First-principles data

| formula | space group | case | method | remark | result |
|---|---|---|---|---|---|
| (100)-oriented perovskite IrSrO$_3$ surface | Pnma, #62 | d$_{slab}$ = 5.6 Å | r2SCAN+SOC | - | electronic density of states near the Fermi level (within about 0.2 eV) 0.492 states/eV per atom |
| Sr2CoMoO6 | I4/m | Ca substituting for Sr, 1 in 6 | r²SCAN | not the ground state | cell parameter a 5.463 Å; c-axis lattice parameter 8.103 Å; ⟨d⟩ from the doped site to its 12 NNs 2.761 Å; atomic volume change ΔΩ/Ω$_0$ -1.057 % |
| Pt$_3$VS$_3$Se$_5$ | Cm, #8 | atomically thin sheet, 2-layer slab | r²SCAN | doubtful | CBM depth below vacuum 5.2 eV |
| In$_2$K$_2$AsP | P$\bar{1}$, #2 | - | HSE06 | - | volume per atom 30 Å3/atom |
| Zr$_2$Hf$_3$S$_5$Se$_5$ | Cm, #8 | atomically thin sheet, 1 ML | r2SCAN+rVV10 | doubtful: it includes the strain energy of another functional's geometry | formation enthalpy -1.6 eV per atom |
| TaHf$_2$S$_4$Te$_2$ | P3m1, #156 | Sb-for-Ta substitution (SbTa), 1 in every 4 substituted | rVV10 | - | electronic density of states near the Fermi level (within about 0.4 eV) 0.333 states/eV per atom |
| Ga$_{12}$NiLu$_4$ | Im$\bar{3}$m, #229 | Hf-for-Lu substitution (HfLu), 1 in every 8 substituted | PBEsol | - | electronic density of states near the Fermi level (within about 0.4 eV) 0.285 states/eV per atom |
| Cu$_2$YO$_4$ | C2/c, #15 | Ni-for-Cu substitution (NiCu), 1 in every 8 substituted | PBEsol | doubtful: it relaxed to a cell whose proportions differ from the given one's by over 8% | electronic density of states near the Fermi level (within about 0.4 eV) 0.410 states/eV per atom; spin polarisation near the Fermi level 16.97 %; total spin magnetic moment of the cell 2.265 μB; largest single-site spin moment (m$_{max}$) 0.256 μB |
| TaTi$_3$CrC$_5$ | R3m, #160 | Nb-for-Ti substitution (NbTi) (site 3 of 3), 1 in every 12 substituted | r²SCAN | - | energy of substitution 0.4 eV |
| Hf2TaS2Se4 | P3m1 | neutral Se-on-S antisite (next to 3 Ta), 36-atom cell | HSE06+D3(BJ) | - | electronic density of states near the Fermi level (within about 0.4 eV) 0.217 states/eV per atom |
| (10$\bar{1}$0)-oriented Cu$_3$Ni$_3$Ti$_2$ surface | R32, #155 | d$_{slab}$ = 7.8 Å | HISS | - | electronic density of states near the Fermi level (within about 0.2 eV) 0.386 states/eV per atom |
| CoPdGe4 | R-3m | neutral Pd vacancy, 24-atom cell | r²SCAN | - | average nearest-neighbor outward relaxation at the defect site -0.073 Å; maximum change in position of a host atom 0.307 Å |
| AlB2-type TiB$_2$ | - | Ca-for-Ti substitution (CaTi), 1 in every 8 substituted | HSE06 | - | energy of substitution 4.7 eV |
| GaScY$_6$N$_8$ | R$\bar{3}$m, #166 | neutral interstitial Y (Y$_\text{i}$), vs. pure elements, 48 atoms/cell | HSE06 | - | formation energy E$_f$ 7.0 eV |
| FeRhCaP$_2$ | F222, #22 | - | LDA | - | electronic density of states near the Fermi level (within about 0.4 eV) 0.563 states/eV per atom |
| Cd$_2$SeTe | Cm, #8 | neutral vacancy on the Te sublattice (VTe) (site 2 of 2), calculated in a cell of 32 atoms | DD-r2SCANH+SOC | - | calculated largest gap near E$_F$ 1.709 eV; calculated occupied-unoccupied gap 1.709 eV |